reaction MoO$_2$Cl(OH)(g) + e⁻ → MoOCl(OH)⁺(g) + O⁻(g) + e⁻; ωB97M-V//ωB97X-D3(BJ) (remark: not checked against measurements); 0 K thermochemical limit for the reaction 13.24 eV
cubic Co (Fm$\bar{3}$m), nitrogen diffusing interstitially, ferromagnetic, under 1 bar each of NH3 and H2, as if the solution stayed dilute and no compound formed; RPBE + harmonic transition-state theory (remark: this method missed its lab check on diffusivities); common logarithm of the permeability coefficient in atoms per metre per second at 100 °C -12.2; common logarithm of the permeability coefficient in atoms per metre per second at 400 °C 3.9; common logarithm of the permeability coefficient in atoms per metre per second at 800 °C 11.6
clean Mo(110), reaction MoCl5 → MoCl4* + Cl* at a full inhibitor layer of methanethiol (bound by MeSH → CH3S* + ½ H2; 7.8 per nm²), 1.54 nm² cell; optB88-vdW//r2SCAN+rVV10 (remark: not checked against measurements; a product has no bond to the surface, and might desorb); energy change of reaction from isolated reactants to adsorbed products -1.00 eV
the gas-phase dissociative electron attachment e⁻ + RuS2 → RuS + S⁻; B2GP-PLYP-D3(BJ)//ωB97X-D3(BJ) (remark: not checked against measurements; a ground state's spin is unsure); 0 K thermochemical limit for the reaction 1.95 eV